Calculated properties

1T-HfS2 (space group P-3m1), W on Hf's site | HSE | (+2/+1) charge transition level above the VBM 0.36 eV | (+2/+1) charge transition level below the CBM 1.52 eV | (+1/0) charge transition level above the VBM 0.73 eV | (+1/0) charge transition level below the CBM 1.14 eV | (0/-1) charge transition level above the VBM 1.11 eV | (0/-1) charge transition level below the CBM 0.77 eV
α-quartz SiO2 (space group P3_221, no. 154), C_Si–O_i center | PBE0 (remark: C_Si–O_i(-2) is lower with its parts further apart) | pair binding energy for C_Si (q = 0) + O_i (q = -2) → (C_Si–O_i) (q = -2) (positive = bound) 0.24 eV